Simulation summary

Nb4V2Mo3 (space group P-3m1)
functional: r2SCAN meta-GGA
compression modulus: 189 GPa

Sr(HF2)F (space group P2_1/c)
functional: r2SCAN meta-GGA
calculated lowest direct bandgap: 7.58 eV

Ti2TaP2 (space group P4/mbm)
functional: r2SCAN meta-GGA
volume per atom: 14.6 A^3/atom

Ba4PI2Br (space group P2/m)
functional: r2SCAN+rVV10
average partial charge on barium by Bader partitioning: 1.23 e
average partial charge on phosphorus by Bader partitioning: -2.03 e
average partial charge on iodine by Bader partitioning: -0.95 e
average partial charge on bromine by Bader partitioning: -0.99 e

Co2IrPd (space group P4/mmm)
functional: r2SCAN meta-GGA
principal EFG component Vzz at the Co site: 3.06 ×10²¹ V/m²
η of the EFG at Co: 0.00
magnitude of the Co quadrupole coupling constant: 31.1 MHz
highest nuclear quadrupole resonance frequency of cobalt: 6.66 MHz
principal EFG component Vzz at the Pd site: 3.04 ×10²¹ V/m²
η of the EFG at Pd: 0.00

MnNi12Si3 (space group P4/mmm)
functional: r2SCAN meta-GGA
ΔEf: -0.36 eV atom⁻¹

Ca7SiN6 (space group Pbcn)
functional: r2SCAN shifted to the HSE06 gap
refractive index na at 589 nm: 2.42
refractive index along the b axis at 589 nm: 2.39
n (E ∥ c, λ = 589 nm): 2.42

Sb2SeSI2 (space group Pm)
functional: r2SCAN+rVV10
hole band mass in a direction inclined at 8° to [100]: 0.36 m0
b-axis hole mass mh,b: 1.4 m0
hole effective mass at 8° from the c* axis: 2.4 m0

TiRh2Cu (space group Pmmn)
functional: r2SCAN meta-GGA
ε2 at 3 eV excluding the intraband (Drude) term: 34
ε2 at 5 eV excluding the intraband (Drude) term: 8.2

SrCuScSe3 (space group Cmcm)
functional: r2SCAN meta-GGA
first-order pressure coefficient of the electronic gap: -15.8 meV/GPa
calculated hydrostatic deformation potential of the gap (dE_g/dlnV): 0.89 eV
calculated volume deformation potential of the minimum direct band gap: -0.15 eV
incompressibility K: 56.1 GPa

Zr4NbFe5 (space group P4/mmm)
functional: r2SCAN meta-GGA
volume per atom: 15.8 A^3/atom

Ca2Rh4InSb3 (space group P-4m2)
functional: r2SCAN meta-GGA
shear modulus G: 31.1 GPa
Young's modulus E: 85.2 GPa
transverse contraction ratio: 0.37
mass per unit volume: 7.68 g/cm³
incompressibility K: 107 GPa
universal anisotropic index: 0.19